Crystal & Symmetry & System & Functional & Remark & Volume [Å³/atom] \\
\hline
TiHfPbCaO$_{6}$ & Pm & external pressure of 3 GPa & DFT (r2SCAN) & doubtful: the cells may differ in a second way, such as a distortion that only some of them made, so their differences needn't come from the stated change & 12.7 \\
CGeSi$_{14}$ & P-4m2 & - & DFT (PBEsol) & - & 18.7 \\